## NaCoF4 (Cmmm, No. 65), (010) face, 3.6 Å film
PBEsol+U results
ionization potential: 7.97 eV

## diamond cubic Si (Fd-3m), (110) surface, 11.5 Å film, hydrogen-capped
HSE06@PBE results
ionization potential: 5.03 eV

## Ga2Al2As3Sb (R3m, No. 160), (11-20) face, 10.4 Å film
LDA results
ionization potential: 5.04 eV

## HfZrSe4 (P21/m, No. 11), sheet, 2 layers
LDA results
ionization potential: 5.67 eV